Simulation summary

Task: estimate the DFT-HSE06 result for monoclinic Cd5 S5 Se1 Zn1 (P2).
Answer: volume 25.0 Å³/atom

Task: estimate the DFT-PBEsol result for neutral $\mathrm{Sn_{Pb}}$ (next to 3 Se and 3 Te) in trigonal Pb2 Se2 Sn1 Te1 (P3m1) (24-atom cell, from the pure elements).
Answer: defect formation energy 0.19 eV